5-cation-layer CeO₂(111) slab (fluorite, Fm-3m) in vacuum, 1 H₂O adsorbed on each surface per 51 Å² cell; LDA on r2SCAN+rVV10 geometries (remark: not checked against measurements); energy relative to the bulk cubic (fluorite, Fm-3m) phase and free H2O at 0 K 236.9 meV per cation